A complex of a silicon substitutional on hafnium and a hafnium monovacancy (Si_Hf–V_Hf) in m-hafnium oxide (spin-1/2 center with charge -3 and roughly C1 symmetry) was studied in DD-PBE0 on HSE06 geometries, where its combined contribution of all hafnium atoms to the net spin magnetisation equals -0.02 electrons, its combined contribution of all oxygen atoms to the net spin magnetisation equals 1.02 electrons and its combined contribution of all silicon atoms to the net spin magnetisation equals 0.00 electrons.
Within r2SCAN on HSE06 geometries, Si on Hf's site in HfZrO4 (Pc) (polar orthorhombic phase, Hf and Zr in alternate (001) planes, charge -1, spin 1/2, about C1 symmetry) is found to have a combined contribution of all hafnium atoms to the net spin magnetisation of 0.02 electrons, a combined contribution of all oxygen atoms to the net spin magnetisation of 0.33 electrons, a combined contribution of all silicon atoms to the net spin magnetisation of 0.60 electrons and a combined contribution of all zirconium atoms to the net spin magnetisation of 0.04 electrons.
Within HSE06, a nitrogen substitutional on oxygen (N_O) in HfSiO4 (hafnium silicate) (I41/amd) (q = 0, S = 1/2, approximate Cs symmetry) is found to have a combined contribution of all hafnium atoms to the net spin magnetisation of -0.01 electrons, a combined contribution of all nitrogen atoms to the net spin magnetisation of 0.86 electrons, a combined contribution of all oxygen atoms to the net spin magnetisation of 0.13 electrons and a combined contribution of all silicon atoms to the net spin magnetisation of 0.01 electrons.